Formula	Space group	System	Functional	Calculated E_g [eV]
NaAg4Br5	C2/m	+0.8% (001) biaxial strain	WC	1.03